First-principles data

a-Al₂O₃ (7.2 OH/nm²), surface O atom (bonded to 3 Al; 3.8 Å below the adsorbate-free surface's top heavy atom) beside reacted ZnEt2 (split into C2H5Zn (on O) and C2H5 (on Al)), coverage 0.45 × 10¹⁴ cm⁻² by r²SCAN+rVV10 (remark: one small patch, and a learned potential made the glass; the surface is metastable, as it has a lower form; other products may be lower) => length of the shortest oxygen–aluminum bond 1.79 Å, d_max(O–Al) 1.87 Å